Calculations on a two-atom system of uncharged S and Zr in free space (lowest state identified, spin-unrestricted SCF) with scalar-relativistic r2SCAN yield a N_α − N_β at R = 0.2 Å of 0.00, a N_α − N_β at R = 0.25 Å of 0.00, a N_α − N_β at R = 0.3 Å of 0.00, a N_α − N_β at R = 0.35 Å of 0.00, a N_α − N_β at R = 0.4 Å of 2 and a N_α − N_β at R = 0.45 Å of 0.00.

With scalar-relativistic r2SCAN, we obtain for a two-atom system of uncharged H and Y in free space (lowest state identified, spin-unrestricted SCF) (remark: spin-contaminated, so the true ground state's may differ) a N_α − N_β at R = 0.35 Å of 2 and a N_α − N_β at R = 0.4 Å of 2.

Calculations on an isolated pair of neutral V and In atoms (lowest electronic state found, spin-unrestricted) with scalar-relativistic r2SCAN (remark: spin-contaminated, so the true ground state's may differ) yield a N_α − N_β at R = 1.3 Å of 4, a N_α − N_β at R = 1.4 Å of 4, a N_α − N_β at R = 1.5 Å of 4 and a N_α − N_β at R = 1.6 Å of 4.

Calculations on a two-atom system of uncharged Na and Tl in free space (lowest state identified, spin-unrestricted SCF) with scalar-relativistic r2SCAN yield a N_α − N_β at R = 0.6 Å of 0.00, a N_α − N_β at R = 0.7 Å of 0.00, a N_α − N_β at R = 0.8 Å of 0.00, a N_α − N_β at R = 0.9 Å of 2, a N_α − N_β at R = 1.1 Å of 2 and a N_α − N_β at R = 1.2 Å of 2.

Calculations on a two-atom system of uncharged Rb and Y in free space (lowest state identified, spin-unrestricted SCF) with scalar-relativistic r2SCAN yield a N_α − N_β at R = 2 Å of 2, a N_α − N_β at R = 2.2 Å of 2, a N_α − N_β at R = 2.4 Å of 2, a N_α − N_β at R = 2.6 Å of 2, a N_α − N_β at R = 2.8 Å of 2 and a N_α − N_β at R = 3 Å of 2.

With scalar-relativistic Hartree-Fock, we obtain for an isolated pair of neutral B and Ga atoms (lowest electronic state found, spin-unrestricted) (remark: unlike r2SCAN's) a N_α − N_β at R = 0.5 Å of 2.

With scalar-relativistic r2SCAN, we obtain for an isolated pair of neutral Zr and Te atoms (lowest electronic state found, spin-unrestricted) a N_α − N_β at R = 1.5 Å of 4, a N_α − N_β at R = 1.6 Å of 4, a N_α − N_β at R = 1.8 Å of 2, a N_α − N_β at R = 2 Å of 2, a N_α − N_β at R = 2.2 Å of 2 and a N_α − N_β at R = 2.4 Å of 2.

With scalar-relativistic ωB97M-V, we obtain for an isolated system of two neutral magnesium atoms (lowest state identified, spin-unrestricted SCF) (remark: unlike r2SCAN's) a N_α − N_β at R = 1.8 Å of 0.00 and a N_α − N_β at R = 2 Å of 0.00.